Computed values

1. bare Si(001) slab with the (2×1) reconstruction, band of the Si-H stretch of SiH bonded to Ge and two Si (one mode per cell) at the reacting site after the step SiHCl3(g) → SiCl3* + H* (at the two atoms of one dimer (bare Si and bare Ge)), 2.4 nm² cell: PBEsol (remark: the product may have lower forms) harmonic wavenumber 2098 cm-1
2. H-capped Ge(100)-(2×1) dimer surface, one H per dimer atom, after Cl substitution of 0.8 H per square nanometre, reaction H(surface) + HCl(g) → Cl(surface) + H2(g), 1.28 nm² cell: rev-vdW-DF2//r²SCAN+rVV10 (remark: r2SCAN+rVV10 missed its lab check on metals) mean reaction energy (from zero up to this coverage) -0.71 eV
3. wurtzite aluminum nitride, S_N–Ge_Al, in its lowest form at each charge: DD-r²SCAN (remark: the pair may not be bound; not checked against measurements) lowest principal value of the elastic dipole (positive if it expands the crystal) (charge +2, Fermi level at the valence band top) 11.2 eV, middle principal value of the elastic dipole (positive if it expands the crystal) (charge +2, Fermi level at the valence band top) 11.5 eV, highest principal value of the elastic dipole (positive if it expands the crystal) (charge +2, Fermi level at the valence band top) 28.6 eV
4. gas-phase reaction Ga(CH3)F2 + HF → GaF3 + CH4: ωB97M-V//ωB97X-D3(BJ) Eckart tunneling factor at the highest transition state (100 °C) 2.6, Eckart tunneling factor at the highest transition state (200 °C) 1.8, Eckart tunneling factor at the highest transition state (300 °C) 1.5, Eckart tunneling factor at the highest transition state (400 °C) 1.3